DFT results

crystal, case, method, ⁶⁹Ga quadrupole coupling constant [MHz], Voronoi atomic spin population ρ [electrons]
hexagonal GaN, "missing Ga atom adjacent to an In dopant on a Ga site, charge 0, spin 3/2, about Cs symmetry, nucleus: Ga with 4 N at 1.92 to 1.94 Å, 1.94 Å from the atom with the most spin, mean of 2 alike", PBEsol on HSE06 geometries, 11.2, -0.001